Calculated properties

## ZnSnAsP (#81), (2,2) superlattice
r2SCAN results
atomic volume: 23.9 Å³/atom

## ordered Sn0.5Ge0.5O2 (#65)
HSE06 results
atomic volume: 10.6 Å³/atom